{"compound": "gaseous POBr", "system": "name: bromooxophosphorus", "method": "binary-encounter-Bethe (BEB) theory on G0W0 levels//ωB97X-D3(BJ)", "remark": "not checked against measurements", "electron energy at the peak of the ionization cross section [eV]": 71}
{"compound": "vacancy of O at the head-to-tail 90° domain wall on (011) in polar orthorhombic (Pca21) Hf0.5Zr0.5O2", "system": "a twin that exchanges b and c, by the operation (a,c,b), cations ordered in planes that alternate along a, charge 0, defect at (0.25, 0.75, 0.75) of the non-polar parent's cell, 3-fold O site, one defect per 75 Å² of wall, wall moving with oxygen staying in its cation tetrahedron", "method": "HSE06 on r2SCAN+rVV10 geometries", "remark": "not checked against measurements", "barrier for the same area of wall without the defect [eV]": 0.041}
{"compound": "amorphous InGaZnO4 (cooled at 3 K/ps)", "system": "O atom (bonded to 1 In and 2 Ga at 1.87 to 2.21 Å), defect-free, quenched sample 6", "method": "r2SCAN with semicore states", "remark": "such values missed their lab check; a learned potential made the glass", "quadrupole coupling C_Q of ¹⁷O [MHz]": 2.88}
{"compound": "bare (-111)-oriented monoclinic ZrO2 surface", "system": "ordered monolayer of the sulfonic acid C6H6O3S (R-SO3H → RSO3* + H*, R = phenyl, H* on a surface anion), surface density 2.25 molecules per nm², 1 in each cell", "method": "rev-vdW-DF2", "remark": "this kind of calculation missed its lab check", "monolayer thickness (from the uncoated surface's top atom to the molecules', not counting H) [Å]": 3.4}
{"compound": "bare Al(111)", "system": "ordered monolayer of the phosphonic acid C2H7O3P (R-PO(OH)2 → RPO3H* + ½ H2, R = ethyl)", "method": "r2SCAN+rVV10 on rev-vdW-DF2 geometries", "remark": "this kind of calculation missed its lab check", "packing density with the lowest energy per molecule (out of 3.63, 4.15 and 4.84) [molecules/nm²]": 3.63}
{"compound": "Si4O5N2/Si(001)", "system": "O atom (bonded to 2 Si at 1.63 to 1.65 Å with an angle of 168°; 5.4 Å from the defect's centre; 0.5 Å into the amorphous Si4O5N2 from the interface) at an N vacancy (charge -1; 1.6 Å into the amorphous Si4O5N2 from the interface) in a stack", "method": "r2SCAN ΔSCF on HSE06 geometries", "remark": "atoms' shifts narrowly missed their lab check; one small model of the interface", "core-level O 1s binding-energy shift (relative to the mean line inside the amorphous Si4O5N2 without the defect) [eV]": -1.16}
{"compound": "aqueous cleavage of the Si-C bond of Si(OH)2-CH2 in the ring Si(OH)2CH2(SiH2CH2)2 (a cluster model of SiC or SiCO) by HF", "system": "1 M etchant, 3 more waters treated explicitly, associative channel", "method": "PBE0-D3(BJ)/SMD//B3LYP-D4", "remark": "this method missed its lab check; the change with temperature is unreliable; a lower path may exist", "log10 of the Eyring rate per bond in s⁻¹ (80 °C, 1 mol/L of etchant)": -13.3}
{"compound": "Al2O3(0001) (α phase, clean surface)", "system": "F atom (bonded to Al of the surface; F-surface Al 1.66 Å) of the adsorbed product of the step WF5* → WF4* + F* (earlier: WF6 dissociates at its bond to F), adsorbed at an areal density of 0.73/nm²", "method": "r2SCAN ΔSCF on r2SCAN+rVV10 geometries", "remark": "its lab check passed, but had no case like this; the product may have lower forms", "core-level F 1s binding energy (from the vacuum level of the adsorbate-free surface, calibrated to one measured line) [eV]": 688.51}
{"compound": "(0001) surface of ruthenium with every fcc hollow occupied by one hydrogen atom", "system": "Cl atom (bonded to Al; one of 2 alike) of intact adsorbed AlMeCl2, adsorbed at an areal density of 0.99/nm²", "method": "r2SCAN+rVV10", "bond length Cl-Al [Å]": 2.14, "height above the adsorbate-free surface's top heavy atom [Å]": 3.5}
{"compound": "tetragonal ditantalum silicide", "space_group": "I4/mcm", "system": "free-standing (110) nanofilm (thickness 1.16 nm), [1-1-1] transport at 300 K, 11 atomic layers, two Ta-terminated surfaces with an as-cut outer Ta–Si interlayer distance of 0.75 Å", "method": "PBEsol on rescaled r2SCAN geometries", "remark": "not checked against measurements", "ballistic conductance per width [G₀/nm]": 9.52, "ballistic conductance per cross-sectional area [×10¹⁵ S/m²]": 0.637, "ratio to the bulk's ballistic conductance per area": 1.44, "ratio to the bulk's conductivity (at the same constant relaxation time)": 1.25}
{"compound": "a-InZnO (In:Zn = 2:1)", "system": "H atom (neighbours In at 1.95 Å (which has 5 O), In at 2.05 Å (5 O); nearest O at 2.38 and 2.48 Å) at an O vacancy holding one H (charge -1; as H on metal; the missing O was bonded to 4 In; nearest metals In at 2.0 Å, In at 2.2 Å, In at 2.3 Å, In at 2.6 Å and Zn at 3.5 Å)", "method": "LAK on r2SCAN geometries", "remark": "such values missed their lab check, which had only other elements; a learned potential made the glass; it may ionize in a larger cell; metals trap two of the electrons, and in HSE06 such forms are almost never as stable as charge +1", "quadrupole coupling C_Q of ²H [MHz]": 0.042, "field-gradient asymmetry η": 0.23}
{"compound": "wurtzite beryllium oxide", "system": "(B_Be–F_O) defect complex, charge 0, atom: O with 1 B at 1.45 Å and 2 Be at 1.59 to 1.60 Å, 1.5 Å from the defect", "method": "PBEsol ΔSCF on r2SCAN geometries", "remark": "such values missed their lab check", "core-level O 1s binding-energy shift (relative to the perfect crystal) [eV]": -0.54}